Calculated properties

| formula | system | theory | remark | result |
|---|---|---|---|---|
| thermal ALD of MoSi₂ on Si-terminated hexagonal MoSi₂(101̄1) by sequential exposure to MoOCl₄, SiH₄ and H₂ | doses: 10 Pa for 2 s then 100 Pa for 10 s then 100 Pa for 10 s, with 5 s purges | a mean-field microkinetic model on optB88-vdW//rev-vdW-DF2 (worse than guessing on published processes) | this model missed its lab check; some by-products' volatility is assumed; saturation is unsure, as dense layers rebuild the surface; no growth of MoSi2; that may be false, as this functional puts deposition too far uphill; the amount may depend on the film's assumed reach; not yet steady | net GPC (Mo, 100 °C) 0.00 atoms/nm²; net GPC (Si, 100 °C) 0.00 atoms/nm² |
| thermal ALD process for Mo₂N with a MoCl₅ dose, then a (CH₃)₃CNH₂ dose, on Mo/N-terminated β-Mo₂N(001) | doses: 10 Pa for 2 s then 100 Pa for 10 s, with 5 s purges | a mean-field microkinetic model on optB88-vdW//rev-vdW-DF2 (worse than guessing on published processes) | this model missed its lab check; the model lacks some of a nitride's states, so a lack of growth may be false; no growth of Mo2N, with solid MoCl2 favoured; that may be false, as this functional puts deposition too far uphill | net GPC (Mo, 400 °C) 0.00 atoms/nm²; net GPC (N, 400 °C) 0.00 atoms/nm² |